{"compound": "NbMo2SSe5", "system": "neutral missing selenium atom (site 1 of 5) in a sheet, periodic cell with 27 atoms", "method": "HSE06", "electronic DOS in a window of about ±0.4 eV centered on the Fermi energy [states/eV per atom]": 0.238}
{"compound": "GeSi13", "space_group": "P1", "method": "DD-PBE0", "theoretical widest gap in the density of states around E_F [eV]": 0.962, "theoretical HOMO-LUMO energy gap ΔE_HL [eV]": 0.962}
{"compound": "ordered Sc5Sn0.5Si0.5Se4", "space_group": "P4/m", "method": "PBEsol", "electronic DOS in a window of about ±0.4 eV centered on the Fermi energy [states/eV per atom]": 0.475, "formation energy referenced to the I4/m phases of Sc5SnSe4 and Sc5SiSe4 [meV/atom]": 0.755}
{"compound": "layered perovskite Sr2RuO4", "space_group": "I4/mmm", "method": "SevenNet-l3i5 (machine-learned potential)", "ΔH_f [eV atom⁻¹]": -2.1}
{"compound": "ordered K0.8Na0.2At", "space_group": "R-3m", "method": "r2SCAN+rVV10", "average electron effective mass [m_e]": 0.26}
{"compound": "V3Ta2NbC6", "space_group": "P4mm", "system": "neutral missing vanadium atom (site 3 of 3), 48-atom host supercell, chemical potentials taken from the elemental phases", "method": "PBEsol", "defect formation energy [eV]": 4.7}
{"compound": "LaFeSi", "space_group": "P4/nmm", "method": "r2SCAN", "volume per atom [A^3/atom]": 20}
{"compound": "ScNbO4", "space_group": "I41/a", "method": "SevenNet-l3i5 (machine-learned potential)", "volume per atom [A^3/atom]": 11}
{"compound": "Pt2AuCu", "space_group": "R-3m", "system": "(11-20)-oriented surface, 12.4 Å slab", "method": "HISS", "electron work function [eV]": 5.0}
{"compound": "Cs2Se3", "space_group": "Cmc21", "method": "PBEsol", "reciprocal of the direction-averaged inverse hole effective mass [m_e]": 1.573}
{"compound": "Pt3S2Se2Te2", "space_group": "C2/m", "system": "neutral native platinum interstitial, periodic cell with 27 atoms", "method": "r2SCAN+D3(BJ)", "displacement d_max of the most displaced host atom [Å]": 0.352}
{"compound": "Pd4CoCu3O8", "space_group": "R-3m", "method": "r2SCAN", "net magnetization [Bohr magnetons per atom]": 0.3}
{"compound": "In4Ga2AsSb5", "space_group": "P3m1", "system": "lead at the indium position (site 2 of 4), 1 of 12 replaced", "method": "r2SCAN", "remark": "doubtful", "substitutional energy [eV]": 0.9}
{"compound": "NbMoPt2Al4", "space_group": "Pmm2", "system": "neutral missing aluminum atom (site 4 of 4), 32-atom host supercell, chemical potentials taken from the elemental phases", "method": "HSE06", "remark": "doubtful: it includes the strain energy of another functional's geometry", "defect formation energy [eV]": 1.9}
{"compound": "SrCa5Te6", "space_group": "C2/m", "system": "selenium at the tellurium position (site 1 of 2), 1 of 18 replaced", "method": "SevenNet-l3i5+D3(BJ) (machine-learned potential)", "substitutional energy [eV]": -0.6}
{"compound": "VCr5W2", "space_group": "C2", "method": "r2SCAN", "electronic DOS in a window of about ±0.4 eV centered on the Fermi energy [states/eV per atom]": 0.570, "formation energy referenced to the Immm phases of V3W and Cr3W [meV/atom]": -39.37}
{"compound": "ScHfPd6", "space_group": "P4/mmm", "system": "Cu substituting for Pd (next to 8 Pd and 4 Sc), 1 in 24", "method": "r2SCAN+rVV10", "remark": "doubtful", "substitutional energy [eV]": 0.6}
{"compound": "FrNa2AsS4", "space_group": "I-42m", "system": "(100) surface, 7.2 Å film", "method": "HSE06", "surface energy σ [J/m2]": 0.2}
{"compound": "MgLaPd4In2", "space_group": "R-3m", "system": "cadmium at the magnesium position, 1 of 4 replaced", "method": "HSE06", "electronic DOS in a window of about ±0.4 eV centered on the Fermi energy [states/eV per atom]": 0.402}
{"compound": "ε-InSe", "space_group": "P-6m2", "system": "yttrium at the indium position (site 2 of 2), 1 of 16 replaced", "method": "MACE-MPA-0+D3(BJ) (machine-learned potential)", "substitutional energy [eV]": -1.2}
{"compound": "AuSn", "space_group": "Pnma", "system": "(100)-oriented surface, 8.7 Å slab", "method": "HSE06", "remark": "doubtful", "electronic DOS in a window of about ±0.2 eV centered on the Fermi energy [states/eV per atom]": 0.338}
{"compound": "La2Mn2CGe2", "space_group": "C2/m", "system": "neutral missing germanium atom, periodic cell with 28 atoms", "method": "PBEsol", "electronic DOS in a window of about ±0.4 eV centered on the Fermi energy [states/eV per atom]": 0.842, "spin polarization around the Fermi energy [%]": -17.23, "cell spin magnetic moment [Bohr magnetons]": 5.834, "maximum local spin moment [Bohr magnetons]": 2.149}
{"compound": "SiS2", "space_group": "Pna21", "system": "(010) surface, 11.6 Å film", "method": "r2SCAN", "electron affinity [eV]": 3.9}
{"compound": "NaCuF3", "space_group": "Pnma", "method": "PBEsol", "remark": "doubtful: it relaxed to a cell whose proportions differ from the given one's by over 8%; without LO-TO splitting", "highest-frequency Γ mode without LO–TO splitting [cm⁻¹]": 426}